rev-vdW-DF2 gives Mo₄Se₃Te₅ (space group Pm) a formation energy from the elements of -0.3 eV atom⁻¹.
PET-OMat-S (machine-learned potential) predicts that MoReS₃Te (space group P3m1) (remark: doubtful: it includes the strain energy of another functional's geometry) has a formation energy from the elements of -0.4 eV atom⁻¹.
PBE+U gives K₂O₇SrV₂ (space group I4/mmm) a formation energy from the elements of -2.5 eV atom⁻¹.
PBE+D4 predicts that AsGa₂P (space group Cm) (remark: doubtful: it includes the strain energy of another functional's geometry) has a formation energy from the elements of -0.4 eV atom⁻¹.
PBE predicts that CoIr₂Si₆ (space group I4/mmm) has a formation energy from the elements of -0.5 eV atom⁻¹.
MACE-MPA-0 (machine-learned potential) gives AlGa₃N₃P (space group P3m1) a formation energy from the elements of -0.5 eV atom⁻¹.
PBE+D3(BJ) gives HfS₂Se₆Sn₃ (space group P3m1) a formation energy from the elements of -0.7 eV atom⁻¹.
AM05 predicts that Cl₅In₂Na₃ (space group C2/m) has a formation energy from the elements of -1.5 eV atom⁻¹.